Simulation summary

formula  space group  theory  computed onset energy in excess of the band gap Eg [eV]  threshold energy for direct absorption of 10 per micrometer [eV]  linear absorption coefficient (direct transitions, 589 nm) [per μm]  photovoltaic efficiency limit of a 0.5 μm film from direct optical transitions [%]
Rb2MnSc2Se6  C2/m  r²SCAN+rVV10 shifted to the HSE06 gap  0.22  1.79  19  15.1